| compound | system | method | remark | ΔE, separated reactants → adsorbed products [eV] | ΔEr for non-interacting reactants going to non-interacting products [eV] |
|---|---|---|---|---|---|
| clean Mo(110) | reaction [C5H4N]* + Mo(CO)6 → [C5H4N]Mo(CO)5* + CO at a full inhibitor layer of pyridine (bound by pyridine → C5H4N* + ½ H2; 4.6 per nm²), 1.54 nm² surface unit cell | optB88-vdW//r²SCAN+rVV10 | not checked against measurements | 1.47 | 1.90 |